DFT results

We ran r2SCAN meta-GGA on Pd4AuCuSn2 [Amm2] and found that its electrical resistivity at 300 K is 16 μΩ cm.
We ran r2SCAN meta-GGA on NbWAl [I4mm] and found that its electrical resistivity at 300 K is 34 μΩ cm.
When Sc2NS [R-3m] is calculated with r2SCAN meta-GGA, the electrical resistivity at 300 K is 26 μΩ cm.
When TiNbSiC [P-6m2] (at the lattice parameters of TiNbGaC) is calculated with GGA-PBEsol, the electrical resistivity at 300 K is 25 μΩ cm.
We ran GGA-PBEsol on Mg2Sc2Cu3 [R-3m] and found that its electrical resistivity at 300 K is 30 μΩ cm.
We ran r2SCAN meta-GGA on HfNbMo3 [R3m] (at the lattice parameters of TaNbMo3) and found that its electrical resistivity at 300 K is 11 μΩ cm.
We ran GGA-PBEsol on NbW2MoC4 [Cmm2] and found that its electrical resistivity at 300 K is 16 μΩ cm.
When Mo5W3 [Cmmm] is calculated with r2SCAN meta-GGA, the electrical resistivity at 300 K is 6 μΩ cm.